First-principles data

compound  symmetry  theory  result  lab value
Ni6NaGe4  P-6m2  DFT (r2SCAN)  density 7.59 g/cm³; energy above competing phases 8 meV/atom; cohesive energy 4.30 eV/atom; states at Fermi level 0.36 per eV per atom  -
SnIBr  Pnma  r2SCAN+rVV10  density 5.27 g/cm³; energy above competing phases -12 meV/atom; cohesive energy 2.82 eV/atom  -
Cs3BP2  C2/c  DFT (r2SCAN)  density 3.50 g/cm³; energy above competing phases -146 meV/atom; cohesive energy 3.08 eV/atom  Cs3BP2 (phase not stated): density = 3.548 g/cm³ (single crystal, calculated from X-ray cell)
Al35CuAs36  P-3m1  DFT-PBEsol  density 4.76 g/cm³; energy above competing phases 177 meV/atom; states at Fermi level 0.26 per eV per atom  -
Mo2Mg4O9  C2/c  DFT (r2SCAN)  density 4.52 g/cm³; energy above competing phases 77 meV/atom; cohesive energy 5.46 eV/atom  -
Ga3Pd5La2  P-4m2  DFT (r2SCAN)  density 8.70 g/cm³; energy above competing phases 43 meV/atom; cohesive energy 4.51 eV/atom; states at Fermi level 0.45 per eV per atom  -
BiIn27P26  F-43m  r2SCAN+rVV10  density 4.89 g/cm³; energy above competing phases 12 meV/atom; cohesive energy 3.41 eV/atom  -
PtSmP  P-6m2  DFT (r2SCAN)  density 10.52 g/cm³; energy above competing phases -86 meV/atom; states at Fermi level 0.43 per eV per atom  -
Mn2Ni2GeSi  Pmn21  DFT (r2SCAN)  density 7.21 g/cm³; energy above competing phases 10 meV/atom; cohesive energy 4.46 eV/atom; states at Fermi level 0.34 per eV per atom  -
AgW31  Fm-3m  DFT (r2SCAN)  density 18.91 g/cm³; energy above competing phases 84 meV/atom; cohesive energy 7.72 eV/atom; states at Fermi level 0.42 per eV per atom  -
SnSeS  P2_1/c  r2SCAN+rVV10  density 4.34 g/cm³; energy above competing phases 109 meV/atom; cohesive energy 3.45 eV/atom  -
BiAsTeSe2  R3m  r2SCAN+rVV10  density 6.81 g/cm³; energy above competing phases 10 meV/atom; cohesive energy 2.94 eV/atom  -
AlYN2  Pna2_1  DFT (r2SCAN)  density 4.36 g/cm³; energy above competing phases 183 meV/atom; cohesive energy 5.93 eV/atom  -
Sn5Pd5Nd3  C2/m  DFT (r2SCAN)  density 9.11 g/cm³; energy above competing phases 10 meV/atom; states at Fermi level 0.39 per eV per atom  -
Hg2CuBS4  I-4  DFT (r2SCAN)  density 6.53 g/cm³; energy above competing phases 35 meV/atom; cohesive energy 3.15 eV/atom  -
La3SbSe2  Immm  DFT (r2SCAN)  density 6.26 g/cm³; energy above competing phases 8 meV/atom; cohesive energy 5.25 eV/atom; states at Fermi level 0.50 per eV per atom  -